Computed values

HSE06 run on Pm5Co2O12 (space group C2/m) (remark: 4f moments left out) finished: max abs(m) in Co atomic spheres = 1.02 Bohr magnetons, max abs(m) in O atomic spheres = 0.30 Bohr magnetons
HSE06 run on rhombohedral NiGaF6 (space group #148) finished: max abs(m) in Ni atomic spheres = 2.32 Bohr magnetons